First-principles data

compound  space group  theory  mass per unit volume [g/cm³]  decomposition energy (negative if stable) [meV atom⁻¹]
monoclinic BaZnV2O7  P2_1/c  r2SCAN+U  4.42  1